Simulation summary

With MACE-MPA-0 (machine-learned potential), we obtain for KNaMgCdBi2 (#25) a formation enthalpy of -0.36 eV atom⁻¹.
Calculations on Zn3P2O8 (#2) with N12 yield a me* of 0.46 mₑ.
With DFT-r2SCAN, we obtain for Ni3Al (trinickel aluminide) (#139) an elastic modulus C33 of 225.0 GPa, an elastic modulus C44 of 141.5 GPa, a polycrystalline Poisson's ratio ν (Hill average) of 0.337, a polycrystalline longitudinal sound velocity of 6.260 km s⁻¹, an isotropic aggregate VS of 3.106 km s⁻¹ and a ΘD (elastic) of 466.6 K. In experiments on Ni3Al (Pm-3m), the Debye temperature is 360 K (X-ray diffraction). In experiments on Ni3Al (γ', Pm-3m), the Poisson's ratio is 0.308 (polycrystalline average).
Calculations on AgCu5P (#123) (-1.2% biaxial strain in the (100) plane) with DFT-r2SCAN yield a lattice parameter c of 6.137 angstrom, a crystallographic density Dx of 8.270 g/cm^3, a mean NN distance of 2.402 angstrom, a shortest Ag–neighbor distance in the first coordination shell of 2.624 angstrom, a d_max from Ag to its first coordination shell of 2.733 angstrom and an ε⊥ (normal to the (100) plane) of 1.439 %.
With SCAN+rVV10, we obtain for RuPtCuAl3 (Pmm2) a magnetization M of 0.28 μ_B/atom.
Calculations on CI3F (#62) with PET-MAD-S 1.6+D3(BJ) (machine-learned potential) yield a formation enthalpy of -0.26 eV atom⁻¹.
Calculations on Sr3Ga3Ge2TaO14 (P321) (+3% biaxial strain in the (0001) plane) with TM (remark: doubtful) yield a directional harmonic mean hole mass ⟨1/mh*⟩⁻¹ of 3.047 mₑ.
With DFT (LDA), we obtain for In3Se4 (#166) a density of electronic states g(E) within roughly 0.2 eV on either side of the Fermi level of 0.165 states/eV per atom.
With DFT-HSE06, we obtain for SnPt3S8 (#12) a calculated band gap of 1.68 eV.
Calculations on AgNi2IO6 (R3) (-1% biaxial strain in the (0001) plane) with DFT-r2SCAN (remark: not the ground state) yield a max. atomic spin moment ms of 1.696 μB, an elastic strain energy of 1.963 meV/atom and a mean in-plane stress σ∥ (positive = tensile) of -2.759 GPa.
Calculations on B2 RhAl (Pm-3m) (+0.75% biaxial strain in the (001) plane) with LAK yield a density of electronic states g(E) within roughly 0.2 eV on either side of the Fermi level of 0.275 states/eV per atom, a mean magnitude of the group velocity on the Fermi surface of 5.539 10⁵ m/s, an elastic strain energy of 1.770 meV/atom and a mean in-plane stress σ∥ (positive = tensile) of 2.782 GPa.
Calculations on SrZrSe3 (Pnma) (+0.5% uniaxial strain along [001]) with SG4 (remark: doubtful: the gap is so narrow that the bands may be crossed or inverted) yield a calculated band gap of 0.12 eV.
With DFT-PBEsol, we obtain for 2H-barium nickelate (#194) (+2% biaxial strain in the (11-20) plane) (remark: doubtful) a me* of 1.30 mₑ.
Calculations on CrMoP2 (#164) with DFT-r2SCAN yield a density of electronic states g(E) within roughly 0.4 eV on either side of the Fermi level of 0.497 states/eV per atom and an energy relative to the P-6m2 ordering with 12% unlike pairs of -2.345 meV/atom.
Calculations on C10H8N2S2 (#14) with r2SCAN+D3(BJ) (remark: doubtful: it includes the strain energy of another functional's geometry) yield a formation enthalpy of -0.06 eV atom⁻¹.
With DFT-r2SCAN, we obtain for TiNbMo5 (Fmm2) a density of electronic states g(E) within roughly 0.2 eV on either side of the Fermi level of 0.796 states/eV per atom.
Calculations on In4SiO8 (#12) (at 16 GPa) with PET-OMAD-S (machine-learned potential) yield a mean atomic volume of 11.3 Å^3/atom.
With DFT-PBEsol, we obtain for SrCa3Pt2Pd (#166) (R-3m order with 50% unlike pairs) a formation enthalpy of -0.70 eV atom⁻¹.
With DFT-PBEsol, we obtain for GeTeF6 (#148) a directional harmonic mean hole mass ⟨1/mh*⟩⁻¹ of 0.158 mₑ, a G_VRH of 19.67 GPa, a VRH-averaged elastic modulus E of 53.04 GPa, an elastic modulus C11 of 85.33 GPa and an elastic modulus C12 of 36.05 GPa.
Calculations on CaPb4Te2Se3 (#8) with DFT-r2SCAN yield a mean atomic volume of 31.2 Å^3/atom.
With SCAN+rVV10, we obtain for Cs2BaO2 (#2) a calculated band gap of 1.47 eV.
Calculations on TaNbAl6 (Amm2) with DFT-PBEsol yield a mean atomic volume of 15.6 Å^3/atom.
With SevenNet-0 (machine-learned potential), we obtain for FeCo4Ni2Pd (#6) a lowest zone-center optical phonon frequency (negative if imaginary) of 73.48 1/cm.
With SevenNet-0 (machine-learned potential), we obtain for Tl2Cu2HfSe4 (#12) (remark: without LO-TO splitting) a maximum zone-center phonon frequency (no LO-TO splitting) of 174 1/cm.
With vdW-DF3-opt2, we obtain for FeSi (Pm-3m) (+1% biaxial strain in the (111) plane) an elastic strain energy of 2.351 meV/atom and a mean in-plane stress σ∥ (positive = tensile) of 3.668 GPa.
With BLYP, we obtain for Sc3Li4 (#139) (remark: doubtful: it includes the strain energy of another functional's geometry) a formation enthalpy of 0.11 eV atom⁻¹.
Calculations on Ti3Ru (#225) (at 10 GPa) with AM05 yield a magnetization M of 0.00 μ_B/atom.
Calculations on Fe3Co4Mn3 (P3m1) with DFT-r2SCAN yield a density of electronic states g(E) within roughly 0.2 eV on either side of the Fermi level of 0.914 states/eV per atom, a spin polarisation in the vicinity of the Fermi level of -67.63 % and a max. atomic spin moment ms of 3.675 μB.
Calculations on Cu2InBSe4 (C2) with DFT-PBEsol (remark: doubtful: it relaxed to a cell whose proportions differ from the given one's by over 8%) yield a median optical transition energy of 3.636 eV.
Calculations on C14H12N2S4 (#2) (at 2 GPa) with r2SCAN+rVV10 yield a directional harmonic mean hole mass ⟨1/mh*⟩⁻¹ of 3.251 mₑ.
Calculations on AlNb4Mo5 (P4/mmm) with DFT (LDA) yield a calculated band gap of 0.00 eV.
Calculations on V6NiP (#143) with DFT-HSE06 (remark: doubtful: it includes the strain energy of another functional's geometry) yield a relative energy E_rel (reference: Pm-3 ordering) of -3.005 meV/atom.